AgCuIn₂Pt₄ in P4/mmm, #123, -1.5% uniaxial deformation along [110] by LDA -> DOS within ~0.2 eV of EF 0.242 states/eV per atom, E_strained − E_unstrained 2.488 meV atom⁻¹, uniaxial stress (tension positive) -3.411 GPa
C₄LuP₄Y in P4/m, #83 by GGA-PBEsol -> DOS within ~0.2 eV of EF 0.395 states/eV per atom
CoNiGeSi in P21/m, +2% biaxial strain in the (010) plane by r²SCAN -> DOS within ~0.2 eV of EF 0.347 states/eV per atom
tetragonal cesium superoxide, -2% (001) biaxial strain by SCAN -> DOS within ~0.2 eV of EF 2.269 states/eV per atom, average electron speed at the Fermi level 0.970 10⁵ m/s, E_strained − E_unstrained 4.614 meV atom⁻¹, average in-plane normal stress (+ tensile, − compressive) -1.437 GPa
B1 lanthanum monoselenide by GGA-PBEsol -> DOS within ~0.2 eV of EF 0.594 states/eV per atom, average electron speed at the Fermi level 6.880 10⁵ m/s, modulus of rigidity (Hill average) 34.67 GPa, aggregate Young's modulus Y (VRH) 90.63 GPa, second-order elastic constant C11 196.2 GPa, second-order elastic constant C12 19.19 GPa
N₃Ta₅Ti in Cm, #8 by GGA-PBE -> DOS within ~0.2 eV of EF 0.319 states/eV per atom
FeB-type manganese monoboride by LDA -> DOS within ~0.2 eV of EF 0.778 states/eV per atom, near-EF spin polarization 29.31 %, largest local magnetic moment (spin contribution) 1.595 Bohr magnetons
HfPdCo2Si4 in Pm, at 8 GPa by LDA -> DOS within ~0.2 eV of EF 0.382 states/eV per atom